DFT results

the gas-phase dissociative electron attachment e⁻ + SiMe2(OH) → SiMe2⁻ + OH by PBE0-D3(BJ)//ωB97X-D3(BJ) (remark: not checked against measurements) => minimum energy thermochemically required for the reaction at 0 K 3.81 eV
the gas-phase dissociative ionization e⁻ + Mo(NtBu)(OH)2 → Mo(OH)2 + NtBu⁺ (rearranged) + 2 e⁻ by ωB97M-V//ωB97X-D3(BJ) (remark: not checked against measurements; a ground state's spin is unsure) => minimum energy thermochemically required for the reaction at 0 K 10.74 eV
gas-phase dissociative electron attachment e⁻ + GeMe(NMe2) → GeMe + NMe2⁻ by PBE0-D3(BJ)//ωB97X-D3(BJ) (remark: not checked against measurements) => minimum energy thermochemically required for the reaction at 0 K 2.78 eV
gas-phase dissociative ionization e⁻ + Ir(CO)(CNMe) → Ir(CO) + CNMe⁺ + 2 e⁻, CNMe: methyl isocyanide by CCSD(T)//ωB97X-D3(BJ) (remark: not checked against measurements) => minimum energy thermochemically required for the reaction at 0 K 13.54 eV
gas-phase ion-pair formation e⁻ + TaCl4(OEt) → TaCl4⁻ + OEt⁺ (rearranged) + e⁻ by B2GP-PLYP-D3(BJ)//ωB97X-D3(BJ) (remark: not checked against measurements; a ground state's spin is unsure) => minimum energy thermochemically required for the reaction at 0 K 8.83 eV
gas-phase dissociative electron attachment e⁻ + TaCl5(NHMe2) → TaCl5⁻ + HNMe2 by PBE0-D3(BJ)//ωB97X-D3(BJ) (remark: not checked against measurements) => minimum energy thermochemically required for the reaction at 0 K -1.20 eV
ionizing collision of an electron with a free SnClI3 molecule producing SnClI2 + I⁺ + 2e by CCSD(T)//ωB97X-D3(BJ) (remark: not checked against measurements) => minimum energy thermochemically required for the reaction at 0 K 12.55 eV
gas-phase dissociative electron attachment e⁻ + InH2(iPr) → InH2⁻ + iPr by PBE0-D3(BJ)//ωB97X-D3(BJ) (remark: not checked against measurements) => minimum energy thermochemically required for the reaction at 0 K 0.83 eV
ionizing collision of an electron with a free GeF2(OH)2 molecule producing GeF(OH)2 + F⁺ + 2e by r2SCAN-D4//ωB97X-D3(BJ) (remark: not checked against measurements) => minimum energy thermochemically required for the reaction at 0 K 22.80 eV
gas-phase negative ion formation via e⁻ + MoOCl3 → MoCl3 + O⁻ by PBE0-D3(BJ)//ωB97X-D3(BJ) (remark: not checked against measurements) => minimum energy thermochemically required for the reaction at 0 K 4.46 eV
the gas-phase dissociative ionization e⁻ + Ru(C4H6)(CO)3 → Ru(CO)3 + 1,3-C4H6⁺ + 2 e⁻, ligand: butadiene by PBE0-D3(BJ)//ωB97X-D3(BJ) (remark: not checked against measurements) => minimum energy thermochemically required for the reaction at 0 K 11.44 eV
gas-phase dissociative electron attachment e⁻ + Sn(iPr)(NMe2) → Sn(iPr) + NMe2⁻ by PBE0-D3(BJ)//ωB97X-D3(BJ) (remark: not checked against measurements) => minimum energy thermochemically required for the reaction at 0 K 2.21 eV
dissociative attachment process e + RuOBr2 → Br + RuOBr⁻ in the gas phase by PBE0-D3(BJ)//ωB97X-D3(BJ) (remark: not checked against measurements; a ground state's spin is unsure) => minimum energy thermochemically required for the reaction at 0 K 0.47 eV
gas-phase reaction e + C2F3Cl → CF2⁺ + CFCl + 2e, parent molecule: chlorotrifluoroethylene by CCSD(T)//ωB97X-D3(BJ) => minimum energy thermochemically required for the reaction at 0 K 14.85 eV
gas-phase dissociative electron attachment e⁻ + AlMe3(SMe2) → AlMe2(SMe2)⁻ + CH3 by ωB97M-V//ωB97X-D3(BJ) (remark: not checked against measurements; a ground state's spin is unsure) => minimum energy thermochemically required for the reaction at 0 K 3.24 eV
the gas-phase dissociative electron attachment e⁻ + NbCl5(PH3) → NbCl5⁻ + PH3 by B2GP-PLYP-D3(BJ)//ωB97X-D3(BJ) (remark: not checked against measurements) => minimum energy thermochemically required for the reaction at 0 K -2.37 eV
the gas-phase dissociative electron attachment e⁻ + NFBr → NF⁻ + Br by r2SCAN-D4//ωB97X-D3(BJ) (remark: not checked against measurements) => minimum energy thermochemically required for the reaction at 0 K 1.53 eV
e + SeHF → F + SeH+ + 2e (dissociative ionization, gas phase) by PBE0-D3(BJ)//ωB97X-D3(BJ) (remark: not checked against measurements) => minimum energy thermochemically required for the reaction at 0 K 12.98 eV
gas-phase dissociative electron attachment e⁻ + SiBr(OMe) → Si(OMe) + Br⁻ by r2SCAN-D4//ωB97X-D3(BJ) (remark: not checked against measurements) => minimum energy thermochemically required for the reaction at 0 K 0.65 eV
the gas-phase dissociative electron attachment e⁻ + EtCpH → C6H7 (SMILES [CH2]C1=CC=CC1) + CH3⁻, parent molecule: 1-ethylcyclopentadiene by r2SCAN-D4//ωB97X-D3(BJ) (remark: not checked against measurements) => minimum energy thermochemically required for the reaction at 0 K 2.62 eV
the gas-phase dissociative ionization e⁻ + W(tBu)Cl5 → WCl5 + tBu⁺ + 2 e⁻ by r2SCAN-D4//ωB97X-D3(BJ) (remark: not checked against measurements) => minimum energy thermochemically required for the reaction at 0 K 7.30 eV
e + Zr(O)H → H + ZrO+ + 2e (dissociative ionization, gas phase) by CCSD(T)//ωB97X-D3(BJ) (remark: not checked against measurements; some of this molecule's thresholds have a large triples correction) => minimum energy thermochemically required for the reaction at 0 K 9.57 eV
the gas-phase dissociative electron attachment e⁻ + GaCl(NMe2) → Ga(NMe2) + Cl⁻ by PBE0-D3(BJ)//ωB97X-D3(BJ) (remark: not checked against measurements) => minimum energy thermochemically required for the reaction at 0 K -0.98 eV
the gas-phase dissociative ionization e⁻ + Al(NCO) → Al + NCO⁺ + 2 e⁻ by B2GP-PLYP-D3(BJ)//ωB97X-D3(BJ) (remark: not checked against measurements) => minimum energy thermochemically required for the reaction at 0 K 17.09 eV
the gas-phase dissociative ionization e⁻ + CrO3 → CrO2⁺ + O + 2 e⁻ by PBE0-D3(BJ)//ωB97X-D3(BJ) (remark: not checked against measurements) => minimum energy thermochemically required for the reaction at 0 K 13.86 eV
formation of the NH2⁺ fragment ion via e⁻ + Te(NH2) → Te + NH2⁺ + 2e⁻ in the gas phase by B2GP-PLYP-D3(BJ)//ωB97X-D3(BJ) (remark: not checked against measurements) => minimum energy thermochemically required for the reaction at 0 K 13.27 eV
gas-phase dissociative ionization e⁻ + Ir(CO)(PMe3) → Ir(CO) + PMe3⁺ + 2 e⁻ by r2SCAN-D4//ωB97X-D3(BJ) (remark: not checked against measurements) => minimum energy thermochemically required for the reaction at 0 K 9.93 eV
dissociative attachment process e + WCl5(OH2) → Cl + WCl4(OH2)⁻ in the gas phase by B2GP-PLYP-D3(BJ)//ωB97X-D3(BJ) (remark: not checked against measurements) => minimum energy thermochemically required for the reaction at 0 K 0.72 eV
gas-phase negative ion formation via e⁻ + BClBr → BCl + Br⁻ by B2GP-PLYP-D3(BJ)//ωB97X-D3(BJ) (remark: not checked against measurements) => minimum energy thermochemically required for the reaction at 0 K -0.48 eV
dissociative ionization of gaseous Si(OH) by electron impact yielding Si⁺ + OH + 2 e⁻ by PBE0-D3(BJ)//ωB97X-D3(BJ) (remark: not checked against measurements) => minimum energy thermochemically required for the reaction at 0 K 13.15 eV
gas-phase dissociative electron attachment e⁻ + Zr(NH2)2(NMe2) → Zr(NH2)(NMe2)⁻ + NH2 by r2SCAN-D4//ωB97X-D3(BJ) (remark: not checked against measurements) => minimum energy thermochemically required for the reaction at 0 K 4.00 eV
formation of the FeBr⁺/O⁻ ion pair in electron collisions with free FeOBr molecules by B2GP-PLYP-D3(BJ)//ωB97X-D3(BJ) (remark: not checked against measurements) => minimum energy thermochemically required for the reaction at 0 K 11.16 eV